unsupported 6-cation-layer HfO₂ (100) slab cleaved from the antipolar Pbca phase, indexed on a 10.0 × 5.2 × 5.0 Å cell, with 2 NH3 taken up on each face per 26 Å² cell by HSE06 on r2SCAN+rVV10 geometries (remark: not checked against measurements; sensitive to the arrangement of H; the k-mesh can miss a band edge) => χ (bulk CBM, two-surface average) -0.79 eV
Ge(100)-(2×1) passivated with one F per dimer atom (two per dimer), etch step (*Ge)GeF3 + Br(g) → *Ge• + GeBrF3(g) (Br• breaking the last Ge-Ge back bond; once the site has reacted with 2 F2), 1.28 nm² cell by rev-vdW-DF2//r2SCAN+rVV10 (remark: not checked against measurements; other bonds change too; without the halogen atom's spin-orbit coupling) => reaction energy from the separated reactants to the separated products -1.23 eV, energy of the adsorbed products relative to the separated reactants, before desorption -1.75 eV
[Ag(C₅H₇O₂)(OH)]- in aqueous media, linear, singlet, ligand bound by 1 C; ligand, in any protonation state: acetylacetonate by B3LYP-D4/C-PCM with no outer waters => Ag–C(ligand) distance 2.200 Å, length of the Ag–O(H) bond 2.100 Å
Si–N bond cleavage by aqueous HF₂⁻ in the silicon nitride cluster model Si(OH)₃-NHSiH₃, 2 further explicit waters, etchant at 1 mol/L, associative path by LC-ωPBE-D3(BJ)/SMD//B3LYP-D4 (remark: this method missed its lab check; ωB97M-V's Si-N barriers are far below those from measured etch rates) => activation free energy at 25 °C (largest rise from the reactants or any earlier minimum) 52.6 kJ/mol, decadic logarithm of the Eyring–Polanyi rate per bond in s⁻¹ at 25 °C with etchant at 1 mol dm⁻³ 3.6
surface reaction SiH₂Cl₂* → SiH₂Cl* + Cl* on silicon-terminated NiSi₂(111) precovered with 5.2 CH₂CHCH₂/nm², 1.15 nm² cell by r2SCAN+rVV10//rev-vdW-DF2 (remark: not checked against measurements; the surface itself rearranges; the layer has a lower arrangement that the search missed; the search may have missed a lower arrangement of the layer) => reaction energy for separately adsorbed reactants and products -0.73 eV
the sublimation 1/2 Ga2(C6H14NO)2(Me)4(s) → GaC8H20NO(g) (C6H14NO has SMILES CC(C)N([O-])C(C)C), molecular crystal, space group P-1, 1 formula unit per primitive cell, hypothetical packing copied from the Al analogue by rev-vdW-DF2 (remark: this method missed its lab check on differences between like compounds; this functional's sublimation energies depend on the pseudopotentials) => E_sub (no ZPE or thermal corrections) 134.5 kJ/mol, sublimation enthalpy ΔH_sub at 298 K 127.9 kJ/mol
H-covered GaAs(110) at a coverage of 11.8 H atoms/nm², starting from the clean surface, removal of one surface atom as AsH3(g), 1.35 nm² cell by rev-vdW-DF2//r2SCAN+rVV10 (remark: not checked against measurements; a rebuilt layer, which a real surface needn't reach; an upper bound) => removal energy at the easiest site found, with any ligands taken from the surface 1.27 eV
nitrogen on the oxygen site near the interface of a-HfO₂ on a-In₂O₃, 5.5 Å into the amorphous In2O3 from interface 1 by TASK (remark: one site in one model; one charge is only metastable; the glass itself may hold the carrier; includes a wider rearrangement of the stack; a lower state of another sort isn't counted; an unsure charge correction; the same calculation in HSE06 missed its lab check) => thermodynamic charge-state transition energy (+6/+5) measured from the valence band top of amorphous In₂O₃ -0.04 eV
hexagonal La2O3 [P-3m1], Hf on La's site next to Hf on La's site, in its lowest form at each charge by HSEsol (remark: depends on the cell's size; its two charges lie on unlike sites or axes; not checked against measurements) => pressure coefficient of the (+2/0) transition level relative to the valence band maximum -2 meV/GPa, shift per unit pressure of the (+2/0) trap depth measured from the conduction band edge, E_C − E_T 3 meV/GPa
rutile GeO2 [P42/mnm], Y on Ge's site, charge +1, spin 1, about C2v symmetry, nucleus: Ge with 6 O at 1.88 to 1.92 Å, 4.3 Å from the atom with the most spin, mean of 4 alike by PBEsol on HSE06 geometries (remark: not a gapped ground state in this method; the isotropic part lacks core polarization) => isotropic hyperfine coupling A_iso of the ⁷³Ge nucleus 0.94 MHz, uniaxial part (A∥ − A_iso)/2 of the Ge-73 hyperfine tensor -0.02 MHz
IrH(PF₃)₃ + CH₃OH → IrH₂(CH₃O)(PF₃)₃ (gas phase, oxidative addition) by ωB97X-D3(BJ) => Hirshfeld partial charge on the Ir atom of the first reactant -0.23 e, O–H bond length (reacting bond, second reactant) 0.96 Å, Mayer bond order (MBO) of the reactive O–H bond in the second reactant 0.98, Hirshfeld charge of the oxygen atom in the second reactant -0.26 e
ZnF₂ (110), reaction Zn* + THF(g) → Zn(THF)* at a top Zn atom (originally bonded to 5 F), 1.65 nm² cell by r2SCAN+rVV10 (remark: not checked against measurements) => reaction energy of ligand uptake -1.53 eV
zincite (ZnO), vanadium atom occupying a Zn lattice site, charge +3 by HSE06 (partly with r2SCAN force constants) + T-matrix (remark: not checked against measurements; the defect's scattering is probably a little low; a charged defect's resonance can depend on the cell's size) => lowest phonon resonance frequency (sharp or broad resonance) in the scattering phase shifts 2.4 THz
bond scission of adsorbed OC(O)CFO that gives CFC(O)O* and O* on iridium (100) by r2SCAN+rVV10//rev-vdW-DF2 (remark: the same calculation in rev-vdW-DF2 missed its lab check) => E_a from the adsorbed reactant 0.79 eV
otherwise hydrogen-terminated Ge(001) 2x1 surface, reaction SiH3Cl(g) → SiH2Cl* + H* (dissociative adsorption; SiH2Cl goes to the Ge atom and H to the Sn atom) at the two atoms of one dimer (bare Ge and bare Sn), 2.56 nm² cell by r2SCAN+rVV10 => ΔE_ZPE of the intrinsic activation barrier (adsorbed state → TS) -0.06 eV, ZPE correction to the transition state energy, referenced to the separated reactants -0.04 eV, ZPE contribution to the adsorption energy of the precursor state before reaction 0.03 eV, ZPE correction to the reaction energy, separated reactants → product -0.01 eV
gas-phase dissociation TiF2(NMe2)⁺ → TiF2 + NMe2⁺ (rearranged) by ωB97M-V//ωB97X-D3(BJ) (remark: not checked against measurements) => dissociation energy (T = 0 K) 1.75 eV